Simulation summary

| compound | space group | method | energy gap Eg from the HSE06 hybrid functional with spin–orbit interaction [eV] | valence-band-edge spin splitting calculated with HSE06 [meV] | CB-edge spin splitting Δc from HSE06 [meV] | valley splitting energy at the top of the valence band with the HSE06 hybrid functional [meV] | Eg^dir − Eg (HSE06+SOC) [eV] |
|---|---|---|---|---|---|---|---|
| AsBaIr2P | P31, trigonal | HSE06 with spin-orbit coupling | 0.27 | 81 | 143 | 81 | 0.10 |